{"compound": "GeBiSbTe4", "space_group": "R3m, no. 160", "system": "two-dimensional (2D) nanosheet, 1 layer", "method": "rev-vdW-DF2", "remark": "doubtful", "ionization energy [eV]": 4.8}
{"compound": "GaInPt", "space_group": "F-43m, no. 216", "system": "(110) surface, 8.7 Å film", "method": "DFT-PBEsol", "work function [eV]": 4.4}